optB88-vdW//rev-vdW-DF2 run on reaction dmap* → CH3N(CH3)CH2C(CH3)O* + H* on Cu(111), dmap: 1-dimethylamino-2-propoxide (remark: the same calculation in rev-vdW-DF2 missed its lab check) finished: forward barrier E_a,fwd, referenced to the adsorbed reactant = 1.22 eV
B2GP-PLYP-D3(BJ)//ωB97X-D3(BJ) run on gas-phase dissociative electron attachment e⁻ + MgCl(OtBu) → Mg(OtBu) + Cl⁻ (remark: not checked against measurements) finished: E_th (thermochemical, 0 K) = 1.21 eV
r2SCAN + Boltzmann transport with a constant mean free path run on Pt5AgSi (P4/mmm), at the r2SCAN equilibrium geometry (remark: not checked against measurements) finished: Δρ_⊥/ρ_0 (orbital, averaged over three axes, Bλ = 100 T·nm) = 3.0 %, Δρ_⊥/ρ_0 (orbital, averaged over three axes, Bλ = 1000 T·nm) = 57 %, orbital Δρ_∥/ρ_0 averaged over three axes at Bℓ = 100 T·nm = 1.3 %, orbital Δρ_∥/ρ_0 averaged over three axes at Bℓ = 1000 T·nm = 21 %
r2SCAN meta-GGA run on AlN (P63mc), Frank–Shockley partial, Burgers vector 1/6⟨2-203⟩, line along ⟨11-20⟩, fault plane (0001), lowest core structure found, dipole array with cores 16 Å apart (remark: not checked against measurements) finished: most acute bond angle at the nitrogen core = 80 deg, upper limit of the bond-angle range at the N core = 177 deg, minimum relative change in atomic Voronoi volume at the N core, relative to bulk = -12.9 %, upper limit of the per-atom Voronoi volume change with respect to the perfect crystal, N core = 17.5 %
RPBE//rev-vdW-DF2 run on Mo(C2H4)F5(a) → MoF5(a) + C2H4(a) on the molybdenum (110) surface (remark: this method puts whole depositions too far uphill) finished: ΔE_r (each adsorbed species calculated separately) = -1.52 eV
r2SCAN+rVV10 run on Al_6 on TiN(111) whose next N layer is fully replaced by NH, most stable 3D or vertical isomer (remark: an idealized termination) finished: shortest Al-Al bond length in the cluster = 2.50 Å, distance to the nearest surface N atom = 1.89 Å, net Hirshfeld spin moment of the cluster = 0.6 Bohr magnetons, E_adh (vs. isolated cluster at its as-adsorbed geometry, positive if bound) = 8.45 eV
r2SCAN meta-GGA run on Si (Fd-3m), perfect a/2⟨110⟩ edge dislocation with a ⟨110⟩ line on {001}, Burgers vector 1/2⟨110⟩, line along ⟨110⟩, glide plane (001), core structure: 5/7 ring, dipole array with cores 19 Å apart (remark: not checked against measurements; depends a little on where the elastic correction puts the line; the crystal between the cell's cores is strongly sheared) finished: core energy for a core radius of one Burgers vector = 0.137 eV/Å
optB88-vdW//rev-vdW-DF2 run on Al(dmap)I adsorbed on Al/Ni-terminated NiAl(110), dmap: 1-dimethylamino-2-propoxide (remark: the same calculation in rev-vdW-DF2 missed its lab check) finished: formation energy (against Al(s), CH4(g), H2O(g), NH3(g), HI(g) and H2(g)) = -0.33 eV
rev-vdW-DF2 run on Ti(CH3)Cl* → TiCl* + CH3* step on the Al-terminated (110) facet of γ-TiAl finished: Ti-C bond length in the transition state (breaking bond) = 3.54 Å, rigid-slab imaginary frequency at the first-order saddle point, given as a positive number = 51 cm-1, q_ads(TS), net Bader charge = -0.46 e, ZPE(TS) − ZPE(reactant state) = -0.02 eV
DFT (PBEsol) run on Hf0.5Zr0.5O2, tetragonal, S.G. P42/nmc, Hf16Zr16O64 SQS supercell, one configuration, matched to the polar phase's (101) plane at +2% biaxial strain, own lowest-energy orientation (remark: the same calculation in r2SCAN+rVV10 missed its lab check; the tetragonal cell is distorted, and is tetragonal only on average) finished: ε_r^S (static, mean) = 35.9, static κ normal to the film at fixed strain, fourfold axis about 45° off the film normal = 30.6, lowest eigenvalue of the clamped static dielectric tensor = 20.0, intermediate principal clamped static permittivity ε^S = 41.7, largest principal static relative permittivity ε^S = 46.0
r2SCAN on HSE06 geometries run on α-quartz SiO2 (P3221), C on Si's site next to Ge on Si's site, charge -1, spin 1/2, about C1 symmetry, nucleus: O with 1 C at 1.40 Å and 1 Si at 1.62 Å, 4.07 Å from the atom with the most spin (remark: this charge is never the stable one) finished: ¹⁷O quadrupolar coupling constant C_Q = -9.55 MHz, net spin within the atom's Voronoi cell = 0.020 electrons
HSE06 hybrid DFT run on m-HfO2, W interstitial defect (W_i), charge -3, spin 1/2, about C1 symmetry, nucleus: Hf with 7 O at 2.06 to 2.35 Å and 1 W at 2.73 Å, 2.73 Å from the atom with the most spin (remark: hardly checked against measurements for such a metal; this charge is never the stable one; the isotropic part lacks core polarization) finished: A_iso(¹⁷⁷Hf) = 24.5 MHz, dipolar ¹⁷⁷Hf hyperfine coupling constant T (A∥ = a_iso + 2T) = 2.08 MHz
r2SCAN+rVV10 run on individual He atom on a suspended, defect-free single-layer h-BN membrane (remark: r2SCAN+rVV10 missed its lab check on the few such cases measured) finished: permeation transition-state energy relative to the gas phase = 9.18 eV, E_ads (physisorption, negative = bound) = -0.015 eV, penetration barrier relative to the physisorption minimum = 9.20 eV
B2GP-PLYP-D3(BJ)//ωB97X-D3(BJ) run on gaseous COI2, name: diiodooxocarbon finished: first vertical ionization energy = 9.58 eV, adiabatic ionization energy (AIE) = 9.47 eV
r2SCAN meta-GGA run on amorphous indium gallium zinc oxide with an atomic ratio of In:Ga:Zn = 2:1:2, Zn atom (bonded to 5 O; 2.44 Å from the defect) at an O vacancy holding two H (charge +2; as one H on metal and a hydroxyl; the missing O was bonded to 2 In, 1 Ga and 1 Zn; nearest metals Zn at 1.9 Å, In at 2.2 Å, Ga at 2.4 Å, In at 2.6 Å and Zn at 3.2 Å) (remark: not checked against measurements; a learned potential made the glass; without the cell's charged background, about 0.2 eV higher per unit of positive charge; with the core hole its sign may differ) finished: initial-state Zn 1s core-level shift (CLS) from the mean Zn binding energy in the defect-free film = 0.06 eV, initial-state Zn 1s core-level binding energy shift relative to the same atom in the defect-free structure = 0.17 eV
scalar-relativistic r2SCAN run on two-atom system of uncharged Mg and Ru in free space, for the lowest-energy unrestricted determinant found (remark: spin-contaminated, so the true ground state's may differ) finished: number of unpaired electrons (n_α − n_β) at r = 0.6 Å = 0.00, number of unpaired electrons (n_α − n_β) at r = 0.7 Å = 0.00
DFT-LDA run on polar orthorhombic (Pca21) HfO2 with Gd on 6.25% of the cation sites and compensating vacancies on 1.56% of the O sites, (111) film at -3% biaxial strain, one quasi-random Hf30Gd2O63 cell, single domain, axis 1 the long one and 3 along the polarization as counted from fluorite (remark: not checked against measurements) finished: 33 component of the piezoelectric stress tensor e = -2.29 C m⁻², 31 component of the piezoelectric stress tensor e = -0.60 C m⁻², 32 component of the piezoelectric stress tensor e = -1.64 C m⁻², 15 component of the piezoelectric stress tensor e = 0.02 C m⁻², 24 component of the piezoelectric stress tensor e = 0.87 C m⁻²
HSE06 hybrid DFT run on anatase TiO2 (I41/amd), F_i migration, path: the lowest for long-range travel within one plane, charge +1 (remark: not checked against measurements) finished: diffusion barrier = 2.96 eV
DD-RSH-CAM run on h-BN (P63/mmc), Mg on B's site (remark: this method missed its lab check) finished: highest stable charge state = 1 e, lowest stable net charge = -1 e
rev-vdW-DF2 run on solid C3H6Cl6Si3 (SMILES Cl[Si]1(Cl)C[Si](Cl)(Cl)C[Si](Cl)(Cl)C1), molecular crystal, space group P-1, Z = 2 in the primitive cell (remark: this method missed its lab check on differences between like compounds) finished: ΔZPE of sublimation = -2.1 kJ/mol
RPBE ΔSCF on r2SCAN+rVV10 geometries run on clean (0001) surface of ruthenium, N atom (in C6H14NSi; bonded to 2 C and Si) of reacted SiH3(NiPr2) (split into C6H14NSi (on Ru) and 3 × H (on Ru)), 0.99 nm⁻² coverage (remark: its lab check passed, but had no case like this; other products may be lower) finished: E_B(N 1s) (E_F = 0, calibrated to one experimental line) = 397.85 eV
r2SCAN ΔSCF on r2SCAN+rVV10 geometries run on fluorinated wurtzite ZnO(10-10), with 11.9 F per nm², surface Zn atom (bonded to 2 O and 2 F, and to Cl of the adsorbate; 2.7 Å below the adsorbate-free surface's top heavy atom) beside reacted MoO2Cl2 (split into ClMoO2 (on F, O and Zn) and Cl (on Zn)), 0.75 nm⁻² coverage (remark: its lab check passed, but had no case like this; the surface is metastable, as it has a lower form; other products may be lower) finished: Zn 2p3/2 relative binding energy (substrate line set to zero) = 0.77 eV, initial-state Zn 2p3/2 chemical shift referenced to the substrate signal = 0.45 eV, Zn 2p3/2 final-state shift vs. the substrate line = 0.32 eV
ωB97M-V/C-PCM//B3LYP-D4 run on cleavage of the Hf-O bond in HfF3-OSi(OH)3 (a model cluster for Hf silicate) by aqueous HF, 3 added explicit waters, c(etchant) = 1 mol/L, via initial addition of the new group to the metal (remark: this method missed its lab check; the metal has fewer neighbors than in many solids, so may react far more easily than its film; the metal may hold too few waters; ωB97M-V's barriers on metals are below measured ones; forms with a further bridge, which can be much lower, were left out) finished: ΔG‡(25 °C, largest rise from reactants or any earlier minimum) = 32.0 kJ/mol, log10 of the Eyring rate constant per bond (s⁻¹) at 25 °C and 1 M etchant = 7.2
r2SCAN+rVV10 run on single-layer MoS2 after substitution of 2.9 S/nm² by O, surface unit cell of 1.40 nm² (remark: from a provisional projection) finished: mean O-Mo ICOHP for added O bonded to 3 Mo = -3.70 eV, ICOBI_avg (O–Mo) for added O with 3 O–Mo bonds = 0.56